Computed values

Calculations on AcIn2CsBr6 (R3) with r2SCAN+rVV10 yield a Cs-site V_zz of 5.88 ×10²¹ V/m², a η_Q(Cs) of 0.00, an absolute value of eQV_zz/h at the cesium nucleus of 0.488 MHz, a position of the highest-frequency peak in the cesium NQR spectrum of 0.105 MHz, an Ac-site V_zz of 7.37 ×10²¹ V/m² and a η_Q(Ac) of 0.00.

Calculations on CePbBr6 (R-3) with r2SCAN+rVV10 yield a mean atomic volume of 34.5 Å3/atom.

Calculations on Mg3WRh4 (P4/mmm) with r2SCAN yield a reflectivity at 450 nm of 51 %, a reflectivity at 550 nm of 55 %, a reflectivity at 633 nm of 60 % and a reflectivity at 650 nm of 61 %.

With r2SCAN, we obtain for AlPtNiTi (F-43m) an average Bader volume per Ti atom of 9.2 Å^3, an average Bader volume per Ni atom of 14.8 Å^3, an average Bader volume per Pt atom of 25.1 Å^3 and an average Bader volume per Al atom of 6.5 Å^3.

With r2SCAN+rVV10, we obtain for Ag3TeS3I (R3m) an Ag-site V_zz of 4.53 ×10²¹ V/m², a η_Q(Ag) of 0.82, a Te-site V_zz of -31.5 ×10²¹ V/m², a η_Q(Te) of 0.00, a S-site V_zz of 18.7 ×10²¹ V/m² and a η_Q(S) of 0.59.

With r2SCAN, we obtain for ZrCuP (P4/nmm) a real part of the dielectric constant at a wavelength of 633 nm of 4.2 and an imaginary dielectric function ε_2(633 nm) of 20.

With r2SCAN, we obtain for Fe12Ge3As2 (R32) a net magnetic moment μ of 1.91 μB per atom.

Calculations on Tl3Eu (P6_3/mmc) with r2SCAN yield a calculated E_g (with SOC) of 0.00 eV.

Calculations on HfCrKS4 (Pm) with r2SCAN yield a mean atomic volume of 24.2 Å3/atom.

With r2SCAN+rVV10, we obtain for Bi2Sr4Sb (I-42d) a mean net atomic charge of Sr from Bader analysis of 1.36 e, a mean net atomic charge of Bi from Bader analysis of -1.77 e and a mean net atomic charge of Sb from Bader analysis of -1.90 e.

With r2SCAN, we obtain for PtLa5 (Cm) a closest La–Pt contact distance of 2.97 angstrom and a shortest La–La distance of 3.69 angstrom.

With r2SCAN+rVV10, we obtain for Ba3SrAs2N (Immm) a second-order elastic constant C11 of 54.5 GPa, a second-order elastic constant C12 of 22.1 GPa, a second-order elastic constant C13 of 25.5 GPa, a second-order elastic constant C22 of 91.8 GPa, a second-order elastic constant C23 of 25.2 GPa and a second-order elastic constant C33 of 78.6 GPa.

With r2SCAN, we obtain for RuW3 (Pm-3n) a plasma energy of 4.29 eV, a √⟨v_F²⟩ of 3.24 ×10⁵ m/s and an electrical resistivity times electron MFP of 9.62 ×10⁻¹⁶ Ω m².

With r2SCAN, we obtain for AuVTi2C (P4/mmm) a modulus of rigidity (G) of 115 GPa, a Young's modulus (Y) of 285 GPa, a Poisson's ratio of 0.24, a mass density of 8.46 g/cc, a bulk modulus B of 185 GPa and an elastic anisotropy (universal index) of 0.28.

With r2SCAN, we obtain for Y4SiN3 (P6_3/mmc) a density of electronic states at ε_F of 0.14 per eV per atom.

With r2SCAN+rVV10, we obtain for Ba6Pd2As (C2/m) a compression modulus of 13 GPa.